Computed values

Crystal	Space group	Case	Theory	Remark	Result
RhC6N6H3	P-31m, #162	(0001)-plane biaxial strain: +1.2%	GLLB-SC	doubtful	m_e* 1.94 m_0
ZnB2GeN4	I-42m, #121	-	M11	-	computed direct band gap 10.14 eV
Al2InAg3Se6	I-4, #82	P = 6 GPa	PBEsol	-	directionally averaged hole effective mass (harmonic mean) 0.317 m_0
NiCo4RhRu2	P4/mmm, #123	-	MACE-MPA-0 (machine-learned potential)	-	G_VRH 127.6 GPa; VRH Young's modulus 322.1 GPa; C11 355.2 GPa; C12 148.8 GPa; C13 170.6 GPa; C33 341.0 GPa